bare monoclinic HfO2(-111), surface Hf atom (bonded to 6 O, and to F of the adsorbate; 1.3 Å below the adsorbate-free surface's top heavy atom; one of 2 alike) beside intact adsorbed WF6, coverage 0.76 per nm² by r2SCAN+rVV10 (remark: at best metastable, as a reacted form is lower) -> length of the shortest hafnium–oxygen bond 2.09 Å, Hf-O bond length (max) 2.21 Å, d(Hf–F_ads) 2.12 Å